First-principles data

formula  symmetry  theory  largest atom-resolved magnetic moment [μ_B]  magnetization [T]  lowest energy among non-FM spin configurations, referenced to FM [meV per magnetic atom]
Fe7O8  P-1  r²SCAN+U  3.97  0.44  -33